formula, space group, system, functional, remark, result
tetragonal BaNi2As2, I4/mmm, +1.5% uniaxial strain along [001], PBEsol, -, volume 19.3 Å³/atom
LiCs2SbI6, "P4/mmm, #123", -, HSE06, -, calculated band gap 0.00 eV
Mg2Pb2SSeTe2, P4mm, -, rev-vdW-DF2, -, density 6.168 g/cm³; mean distance to the nearest neighbour 2.843 Å; lattice constant a 4.310 Å; lattice constant c 12.02 Å; mean distance from the Pb site to its first shell of neighbours 3.000 Å
ordered SrHf0.5Ti0.5O3, "I4/m, #87", "(001) biaxial strain, ε = -1.5%", MACE-MPA-0 (machine-learned potential), -, "energy relative to the unstrained cell 5.482 meV/atom; mean in-plane stress, positive in tension -4.548 GPa"
WNbS4, "P-6m2, #187", -, LDA (VWN), -, density of states within about 0.2 eV of the Fermi level 0.448 states/eV per atom
Nb2Ti3N5, "R-3m, #166", at p = 12 GPa, PBEsol, -, calculated band gap 0.00 eV
Zn5Mg2S6Se, "R3m, #160", same cell size and shape as Cd2Zn5S6Se, PBE, -, mean distance to the nearest neighbour 2.415 Å; mean distance from the Mg site to its 4 nearest neighbours 2.494 Å
face-centered cubic cadmium metal, -, -, PET-OMat-S (machine-learned potential), -, elastic constant C11 57.92 GPa; elastic constant C12 29.42 GPa; elastic constant C44 -3.51 GPa
ordered Hf0.5Zr0.5S2, "Pmmn, #59", -, HSE06@PBE, -, calculated band gap 1.81 eV
ordered Ga1.5Al0.5O3, "Cm, #8", "(001) biaxial strain, ε = +1%", PBE, -, longest distance from O to its first shell of neighbours 2.113 Å; strain normal to the (001) plane -0.544 %
RhNiRbF6, "Imma, #74", -, PBE+U, -, net moment 0.00 μB/atom
TiPbO2Se, "P4mm, #99", -, SevenNet-l3i5 (machine-learned potential), -, volume 18.3 Å³/atom
CrCTe, "Pmn2_1, #31", "under biaxial strain of +2% in the (010) plane, other dimensions fixed", PBE, -, mean distance to the nearest neighbour 2.118 Å; shortest distance from C to its first shell of neighbours 2.081 Å; longest distance from C to its first shell of neighbours 2.190 Å
NiCoFe, "P3m1, #156", -, PBEsol, -, lattice constant a 2.460 Å; lattice constant c 6.099 Å; density 9.012 g/cm³; mean distance to the nearest neighbour 2.460 Å
Ta3HfC4, "Pm-3m, #221", "under biaxial strain of +3% in the (111) plane, other dimensions fixed", SevenNet-0 (machine-learned potential), without LO-TO splitting, top optical phonon 507 cm-1
NiAs-type aluminum arsenide, -, -, BLYP, -, density of states within about 0.2 eV of the Fermi level 0.238 states/eV per atom; mean Fermi velocity 5.897 10⁵ m/s
FeMnIn2O6, "P-6m2, #187", applied [0001]–[1-100] shear of +3.38%, PBEsol, doubtful, density of states within about 0.2 eV of the Fermi level 0.138 states/eV per atom; spin polarisation near the Fermi level -19.19 %
Cu2Pt, "I4/mmm, #139", -, TPSS, -, density of states within about 0.2 eV of the Fermi level 0.376 states/eV per atom; mean Fermi velocity 7.858 10⁵ m/s
In5P4As, Cm, -, HSE06@PBE, -, calculated band gap 1.00 eV
ordered Na0.25Li0.75Ta0.5Nb0.5O3, "Cm, #8", "(001) biaxial strain, ε = -1.5%", CHGNet 0.3.0+D3(BJ) (machine-learned potential), -, volume 14.6 Å³/atom
NbSSe, "P-6m2, #187", "(0001) biaxial strain, ε = +0.75%", PBE+D3(BJ), doubtful, density of states within about 0.4 eV of the Fermi level 0.695 states/eV per atom
PbCu2GeS4, "I-4, #82", -, PBEsol, -, hole mass (harmonic mean over directions) 0.820 m_e
Pt8MoHf, "P-1, #2", -1.2% [001] uniaxial strain, PBEsol, -, longest distance from Mo to its first shell of neighbours 2.807 Å; mean transverse strain 0.405 %
ordered Sc0.25In0.75N, "P3m1, #156", -, LDA, doubtful: it includes the strain energy of another functional's geometry, energy of formation -0.64 eV/atom